Calculated properties

r2SCAN predicts that hexagonal KBeP (potassium beryllium phosphide) (P6₃/mmc, no. 194) has a hole mass (harmonic mean over directions) of 0.416 m_e.
PBEsol predicts that Cs3Rb2AuSbAs (R3m) has a hole mass (harmonic mean over directions) of 0.861 m_e.
rev-vdW-DF2 predicts that orthorhombic S₈O (Pca2₁, no. 29) has a hole mass (harmonic mean over directions) of 1.713 m_e.
LDA gives ScGaN2 (P3m1) (at 1.5 GPa) a hole mass (harmonic mean over directions) of 2.336 m_e.
r2SCAN predicts that tetragonal CuAgSr₂S₂F₂ (P4̄m2, no. 115) (remark: doubtful) has a hole mass (harmonic mean over directions) of 1.052 m_e.
r2SCAN gives cubic NaRb₂NF₆ (Fm3̄m, no. 225) (remark: doubtful) a hole mass (harmonic mean over directions) of 6.780 m_e.
SCAN gives CaCdMo2O8 (I-4) (remark: doubtful) a hole mass (harmonic mean over directions) of 2.249 m_e.
rVV10 gives triclinic C₇H₅Br₂NO₂ (P1̄, no. 2) (under an applied pressure of 1 GPa) a hole mass (harmonic mean over directions) of 2.623 m_e.
PBEsol predicts that rhombohedral Sc₂MgGeO₆ (R3, no. 146) (remark: doubtful) has a hole mass (harmonic mean over directions) of 2.359 m_e.
mBEEF gives tetragonal Ca₃Sc₂O₆ (calcium scandium oxide) (I4/mmm, no. 139) a hole mass (harmonic mean over directions) of 1.304 m_e.
r2SCAN+rVV10 gives triclinic C₃H₃N₇S₃ (P1̄, no. 2) (remark: doubtful) a hole mass (harmonic mean over directions) of 4.348 m_e.
LAK predicts that orthorhombic InScSi₂O₇ (Imma, no. 74) has a hole mass (harmonic mean over directions) of 1.159 m_e.
LDA predicts that a sheet of InGaSSe has a hole mass (harmonic mean over directions) of 0.676 m_e.
PBEsol predicts that cubic BeHg₃S₄ (beryllium mercury sulfide) (P4̄3m, no. 215) (under an applied pressure of 1 GPa) has a hole mass (harmonic mean over directions) of 0.863 m_e and a median energy of the optical transitions of 4.049 eV.
r2SCAN predicts that rhombohedral TaAg₃SSe₃ (R3m, no. 160) (+2% equibiaxial strain in (112̄0), other strain components zero) has a hole mass (harmonic mean over directions) of 0.733 m_e, an energy relative to the unstrained cell of 3.481 meV/atom and a mean in-plane stress, positive in tension of 0.945 GPa.
r2SCAN+D3(BJ) predicts that SnGeS2Se2 (Cm) (+2% biaxial strain in the (100) plane) has a hole mass (harmonic mean over directions) of 0.780 m_e, an energy relative to the unstrained cell of 8.632 meV/atom and a mean in-plane stress, positive in tension of 2.972 GPa.
optB86b-vdW predicts that orthorhombic TiZnCu₂S₂Se₂ (Fmm2, no. 42) has a hole mass (harmonic mean over directions) of 0.909 m_e.
AM05 predicts that orthorhombic Cs₂Te₃ (cesium telluride) (Cmc2₁, no. 36) (uniaxially strained by +1% along [100]) has a hole mass (harmonic mean over directions) of 1.181 m_e.
LDA predicts that orthorhombic Na₂TlInCl₄ (sodium thallium indium chloride) (Imma, no. 74) (remark: doubtful) has a hole mass (harmonic mean over directions) of 1.691 m_e.
r2SCAN predicts that monoclinic Sr₂LaTaO₆ (strontium lanthanum tantalum oxide) (C2/m, no. 12) ((001)-plane biaxial strain: -3%) has a hole mass (harmonic mean over directions) of 2.595 m_e, an energy relative to the unstrained cell of 15.88 meV/atom and a mean in-plane stress, positive in tension of -5.512 GPa.
PBEsol predicts that orthorhombic Cu₅PS₄Cl₂ (Amm2, no. 38) (remark: doubtful) has a hole mass (harmonic mean over directions) of 1.403 m_e.
r2SCAN+D3(BJ)-ATM gives C6H4Br2O2S (Pc) (+1% biaxial strain in the (001) plane) a hole mass (harmonic mean over directions) of 5.282 m_e, an energy relative to the unstrained cell of 0.126 meV/atom and a mean in-plane stress, positive in tension of 0.157 GPa.
optB88-vdW gives AuNCO (Pm) (remark: doubtful) a hole mass (harmonic mean over directions) of 2.316 m_e.
GLLB-SC gives tetragonal KRb₃Li₄Te₄ (potassium rubidium lithium telluride) (I4mm, no. 107) (remark: doubtful) a hole mass (harmonic mean over directions) of 0.946 m_e.
r2SCAN+D4 gives LaCuOSe (P4/nmm) a hole mass (harmonic mean over directions) of 0.664 m_e. In experiments on LaCuOSe (P4/nmm), the hole mass is 1.6 m_e (1.7e+21 carriers per cm³, 298 K, Mg-doped, degenerate p-type, epitaxial film, free-carrier absorption).
mBJ predicts that Al5As3Se3 (Pmm2) (at 1.5 GPa) has a hole mass (harmonic mean over directions) of 1.068 m_e.
mBEEF predicts that orthorhombic Al₂In₃P₄As (Imm2, no. 44) has a hole mass (harmonic mean over directions) of 0.272 m_e.
PBEsol predicts that trigonal V₂MnBaK₂O₈ (P3̄m1, no. 164) ((112̄0)-plane biaxial strain: -1%) (remark: doubtful) has a hole mass (harmonic mean over directions) of 7.078 m_e.
mBJ gives chalcopyrite ZnSiP₂ (I4̄2d, no. 122) ((001)-plane biaxial strain: +1.6%) a hole mass (harmonic mean over directions) of 0.364 m_e. Experiment gives unstrained ZnSiP2 (I-42d) a hole mass of 0.4 m_e.
LDA predicts that orthorhombic TiCl₂ (titanium chloride) (Fmm2, no. 42) ((010)-plane biaxial strain: -0.5%) (remark: doubtful) has a hole mass (harmonic mean over directions) of 0.859 m_e.
r2SCAN gives Sn4HfS4Se6 (P3m1) (on the lattice of Sn4GeS4Se6) a hole mass (harmonic mean over directions) of 0.554 m_e.
PBEsol+U gives trigonal Cs₂CeI₆ (cesium cerium iodide) (P3̄m1, no. 164) a hole mass (harmonic mean over directions) of 0.900 m_e.